Calculated properties

According to r²SCAN, Sr2Cu4GaGe3 (space group P-4m2) has a Sr 4d partial density of states at the Fermi level per eV per Sr atom of 0.40, a Cu 3d partial density of states at the Fermi level per eV per Cu atom of 0.15, a Ga 4s partial density of states at the Fermi level per eV per Ga atom of 0.082, a Ga 4p partial density of states at the Fermi level per eV per Ga atom of 0.42, a Ge 4s partial density of states at the Fermi level per eV per Ge atom of 0.042 and a Ge 4p partial density of states at the Fermi level per eV per Ge atom of 0.54.

At the r²SCAN level, Hf2Pd2InSb (space group I-42d) shows a 5d-projected electron count per Hf site in the occupied bands of 2.9, a centroid of the occupied Hf 5d PDOS (E_VBM = 0) of -2.36 eV, a 4d-projected electron count per Pd site in the occupied bands of 9.1, a centroid of the occupied Pd 4d PDOS (E_VBM = 0) of -4.17 eV, a 5s-projected electron count per In site in the occupied bands of 1.1 and a centroid of the occupied In 5s PDOS (E_VBM = 0) of -5.93 eV.

At the r²SCAN level, CaRu2AsP (space group I4mm) shows an absolute value of the nuclear quadrupole coupling constant of ruthenium of 27.7 MHz, a highest NQR transition frequency for Ru of 7.45 MHz, a principal component of the electric field gradient at the arsenic site of 6.58 ×10²¹ V/m², a (V_xx − V_yy)/V_zz at the As site of 0.00, an absolute value of the nuclear quadrupole coupling constant of arsenic of 49.5 MHz and a highest NQR transition frequency for As of 24.7 MHz.

At the r²SCAN level, CeEuN2 (space group R-3m) shows a magnetic moment of 1.8 Bohr magnetons per atom.

At the r²SCAN level, LuIrGe (space group Pnma) shows an absolute value of the nuclear quadrupole coupling constant of germanium of 22.5 MHz and a highest NQR transition frequency for Ge of 3.68 MHz.

At the r²SCAN level, AgZnIn2 (space group Amm2) shows an unscreened intraband plasma energy of 8.21 eV, a lowest principal unscreened plasma frequency of 7.47 eV, a lowest bulk plasmon energy of 10.39 eV, a plasmonic figure of merit −ε′/ε″ at 633 nm of 1.6, a total solar absorptance of an opaque surface of 16 % and a light transmittance τ_v of a 10 nm layer of 15 %.

According to r2SCAN+rVV10 shifted to the HSE06 gap, CsRb2PaS4 (space group C2/m) has a long-wavelength limit of the optical refractive index n_∞ of 2.10, an electronic contribution to the dielectric constant of 4.41, a refractive index at a wavelength of 589 nm of 2.22, a long-wavelength Δn of 0.179, a birefringence at a wavelength of 589 nm of 0.224 and an Abbe number of 11.

At the r2SCAN+U shifted to the HSE06 gap level, BaAgNiF6 (space group C2) shows a long-wavelength limit of the optical refractive index n_∞ of 1.58, an electronic contribution to the dielectric constant of 2.49, a refractive index at a wavelength of 589 nm of 1.64, a long-wavelength Δn of 0.152, a birefringence at a wavelength of 589 nm of 0.221 and a direct optical absorption onset E_onset at 1 μm⁻¹ of 2.49 eV.